DFT results

According to HSE06, a Sc_Al-B_Al pair in AlN (charge +1, spin 1/2, about Cs symmetry, nucleus: N with 1 B at 1.48 Å, 2 Al at 1.93 Å and 1 Sc at 2.12 Å, 3.25 Å from the atom with the most spin) has a ¹⁴N HFC principal value Aii (lowest in magnitude) of 0.14 MHz, a ¹⁴N A-tensor eigenvalue of intermediate magnitude of 0.17 MHz, a largest-magnitude principal component of the nitrogen-14 hyperfine interaction of 4.09 MHz and a core polarisation term of the ¹⁴N isotropic HFCC of -1.20 MHz.